DFT results

1. GaSiPN4 (I2_12_12_1, No. 24), (110) surface plane: r²SCAN (remark: may be polar) specific surface energy 2.40 J m-2
2. RbBiO3 (Pm-3m): r2SCAN+rVV10 volume per atom 15.1 A^3/atom